First-principles data

Calculations on Al2GeO6Sn (R3) with PBEsol yield a lattice parameter a of 5.103 angstrom, a lattice parameter c of 13.63 angstrom, a calculated density of 5.531 g/cm3, a mean nearest-neighbour distance of 1.939 angstrom, a smallest first-neighbour distance of tin of 2.306 angstrom and a longest Sn–neighbour distance in the first coordination sphere of 2.306 angstrom.
Calculations on Ag2GeNi (P3m1) (P = 5 GPa) with PBE yield a lattice parameter a of 2.900 angstrom, a lattice parameter c of 8.416 angstrom, a calculated density of 9.404 g/cm3, a mean nearest-neighbour distance of 2.558 angstrom and a mean distance d_avg of the 12 nearest atoms from the Ni site of 2.714 angstrom.